Simulation summary

crystal  space group  theory  result
Sc2CoCu  Fm-3m  DFT-r2SCAN  shortest Sc–Co distance 2.77 Å; shortest Sc–Cu distance 2.77 Å
AuGaPdSc  #216  DFT-r2SCAN  shortest Pd–Ga distance 2.79 Å; shortest Sc–Au distance 2.79 Å; shortest Sc–Pd distance 2.79 Å
CuInS2  R3m  DFT-r2SCAN  shortest Cu–S distance 2.30 Å; shortest In–S distance 2.40 Å
Cu14PdSi  #38  DFT-r2SCAN  smallest copper–copper separation d_min 2.48 Å; shortest Cu–Si distance 2.52 Å; shortest Pd–Si distance 2.52 Å
CeCs2S4Sn  #10  r2SCAN+rVV10  shortest Ce–S distance 2.71 Å; shortest Sn–S distance 2.88 Å; shortest Cs–S distance 3.43 Å
gadolinium(II) chloride  #160  r2SCAN+rVV10  shortest Gd–Cl distance 2.77 Å
As2Li3Rb3  #166  r2SCAN+rVV10  shortest Li–As distance 2.47 Å; shortest Rb–As distance 3.45 Å; smallest rubidium–rubidium separation d_min 3.84 Å
C20H16  P-1  r2SCAN+rVV10  shortest C–H distance 1.07 Å; smallest carbon–carbon separation d_min 1.21 Å
BaRbS4Ta  #11  r2SCAN+rVV10  shortest Ta–S distance 2.26 Å; shortest Ba–S distance 3.16 Å; shortest Rb–S distance 3.38 Å
V3FeN  Cmcm  DFT-r2SCAN  shortest V–N distance 1.99 Å; shortest V–Fe distance 2.41 Å
Br6PbPu  #12  r2SCAN+rVV10  shortest Pu–Br distance 2.74 Å; shortest Pb–Br distance 3.00 Å
LuTiO3Cl  C2/m  DFT-r2SCAN  shortest Ti–O distance 1.84 Å; shortest Lu–O distance 2.13 Å; shortest Lu–Cl distance 2.75 Å
Ca2FeSn2  #12  DFT-r2SCAN  shortest Fe–Sn distance 2.65 Å; shortest Ca–Sn distance 3.17 Å
Ga3La3Rh2  #12  DFT-r2SCAN  shortest Rh–Ga distance 2.50 Å; shortest La–Rh distance 2.71 Å; shortest La–Ga distance 3.24 Å; smallest gallium–gallium separation d_min 3.39 Å
Cu3Sb4Y3  #220  DFT-r2SCAN  shortest Cu–Sb distance 2.65 Å; shortest Y–Cu distance 2.93 Å
Au2Ba6P  #58  DFT-r2SCAN  shortest Ba–P distance 3.18 Å; shortest Ba–Au distance 3.31 Å
Ba2SrZn  #123  DFT-r2SCAN  shortest Ba–Zn distance 3.52 Å; smallest strontium–strontium separation d_min 4.18 Å
Pb2BiUO8  Cmmm  DFT-r2SCAN  shortest U–O distance 2.05 Å; shortest Pb–O distance 2.21 Å; shortest Bi–O distance 2.29 Å
BrCl6RbRu  #1  r2SCAN+rVV10  shortest Ru–Cl distance 2.28 Å; shortest Br–Cl distance 2.40 Å; shortest Rb–Cl distance 3.28 Å
RhSn2Ti6  #189  DFT-r2SCAN  shortest Ti–Rh distance 2.51 Å; shortest Ti–Sn distance 2.85 Å
Au5Ca4Y  #123  DFT-r2SCAN  shortest Y–Au distance 3.04 Å; shortest Ca–Au distance 3.12 Å
S8Ti4V  #12  DFT-r2SCAN  shortest Ti–S distance 2.39 Å; shortest V–S distance 2.45 Å
Co2CuF8Sr  #65  r2SCAN+U  shortest Cu–F distance 1.94 Å; shortest Co–F distance 2.03 Å; shortest Sr–F distance 2.36 Å
Ba2InScTe5  #36  r2SCAN+rVV10  shortest In–Te distance 2.72 Å; shortest Sc–Te distance 2.84 Å; shortest Ba–Te distance 3.46 Å
PuNi3-type Fe3Gd  -  DFT-r2SCAN  smallest iron–iron separation d_min 2.46 Å; shortest Gd–Fe distance 3.01 Å
Zr2Cr30P19  P-6  DFT-r2SCAN  shortest Cr–P distance 2.30 Å; shortest Zr–P distance 2.76 Å
Sc3CoCu2  Cmmm  DFT-r2SCAN  shortest Sc–Co distance 2.72 Å; shortest Sc–Cu distance 2.75 Å
AlCoTa  #63  DFT-r2SCAN  shortest Co–Al distance 2.51 Å; shortest Ta–Co distance 2.56 Å
Cl12Mg5V  #12  r2SCAN+U+rVV10  shortest Mg–Cl distance 2.50 Å; shortest V–Cl distance 2.50 Å
AsNiTe4  #10  r2SCAN+rVV10  shortest Ni–Te distance 2.59 Å; shortest As–Te distance 2.80 Å
C7H6N4S3  #4  r2SCAN+rVV10  shortest C–H distance 1.09 Å; shortest C–N distance 1.30 Å; smallest nitrogen–nitrogen separation d_min 1.35 Å; smallest carbon–carbon separation d_min 1.39 Å; shortest N–S distance 1.64 Å; shortest C–S distance 1.73 Å
Cr2Se9  #15  r2SCAN+rVV10  smallest selenium–selenium separation d_min 2.31 Å; shortest Cr–Se distance 2.46 Å